Simulation summary

dried amorphous SiO2, with strained, exposed Si and 1.4 free OH per nm², reaction O-H* + AlMe3 → O-AlMe2* + CH4 (first ligand exchange), 1.45 nm² cell | ωB97M-V//r2SCAN+rVV10 with a CCSD(T) cluster correction (remark: not checked against measurements; one patch of a glass that a learned potential made) | adsorption energy before reaction (negative if bound) -1.06 eV | reaction energy (from the separated reactants to the separated products) -2.36 eV | reaction energy (from the separated reactants to the adsorbed products, before desorption) -2.46 eV | desorption energy of the gaseous product 0.10 eV